First-principles data

CsSr$_3$GeCl$_3$ in #221 was studied in r²SCAN, where its ε$_∞$ (r2SCAN) equals 8.51. Within r²SCAN, ScAlF$_6$ in #225 is found to have an ε$_∞$ (r2SCAN) of 2.00. YBO3 in C2221 was studied in r²SCAN, where its ε$_∞$ (r2SCAN) equals 3.76. Within r²SCAN, NaLiCu$_2$S$_2$ in #26 is found to have an ε$_∞$ (r2SCAN) of 5.27. hexagonal Na3P in P63/mmc was studied in r²SCAN, where its ε$_∞$ (r2SCAN) equals 6.40. Within r²SCAN, CsPaSe$_3$ in #221 is found to have an ε$_∞$ (r2SCAN) of 8.93. ZnBeSi$_2$O$_6$ in #21 was studied in r²SCAN, where its ε$_∞$ (r2SCAN) equals 2.54. Within r²SCAN, ZnAlPS in R3 is found to have an ε$_∞$ (r2SCAN) of 5.80. CdAl$_2$SeS$_3$ in #1 was studied in r²SCAN, where its ε$_∞$ (r2SCAN) equals 4.86. Cu3SbS3 in R-3 was studied in r²SCAN, where its ε$_∞$ (r2SCAN) equals 9.64. cubic double perovskite strontium aluminum tantalate was studied in r²SCAN, where its ε$_∞$ (r2SCAN) equals 4.02. Within r²SCAN, NaCuSe in #194 is found to have an ε$_∞$ (r2SCAN) of 7.80.